Computed values

| Crystal | Space group | System | Method | Remark | Result | lab value |
|---|---|---|---|---|---|---|
| ordered Ca₀.₅Sr₀.₅Hg | Fm3̄m, cubic | - | PET-OMAD-S (machine-learned potential) | - | volume 27.9 Å³ per atom | - |
| Ba1 O6 Pb1 Ti2 | Pmm2, orthorhombic | biaxially strained by +3% in the (100) plane | r²SCAN | doubtful: it relaxed to a cell whose proportions differ from the given one's by over 8% | electron effective mass 0.83 electron masses | - |
| Cd1 Ni1 O4 | Amm2, orthorhombic | P = 15 GPa | vdW-DF-C09 | - | magnetic moment 0.00 μB per atom | - |
| α-GaN | - | biaxially strained by -1.5% in the (0001) plane | PBE+D3(BJ) | - | hole mass (harmonic mean over directions) 0.419 m_e; energy relative to the unstrained cell 6.825 meV/atom; mean in-plane stress, positive in tension -6.219 GPa | unstrained GaN (P63mc): hole mass 0.6 m_e (300 K) |